DFT results

[HSE] Br2Cl4STl2 (space group I4/mmm): density = 4.744 g/cc, avg. NN distance rNN = 2.626 Å, unit-cell parameter a = 7.144 Å, c lattice constant = 10.18 Å, mean Cl NN distance = 2.306 Å, mean Br NN distance = 2.478 Å
[r²SCAN] ordered Hf0.5Ti0.5GeO4 (space group I-4): density = 6.987 g/cc, avg. NN distance rNN = 1.820 Å, unit-cell parameter a = 4.776 Å, c lattice constant = 10.41 Å, average distance from the Ti site to its 8 nearest neighbors = 2.120 Å